- BeGeAs2 (I-42d): r2SCAN bulk modulus 77 GPa
- HfW₂O₈ (No. 198): r2SCAN formation energy -2.68 eV per atom
- Ca₃Ag₄I₁₀ (No. 2): r2SCAN net magnetic moment 0.00 μB per atom
- zinc-blende CdS, temperature: 300: r2SCAN lattice thermal conductivity along c at 300 K by the Boltzmann equation in r2SCAN 15.02 W/(m K) [lab value: CdS (greenockite, P63mc): thermal conductivity = 16 W/(m K) (along c)]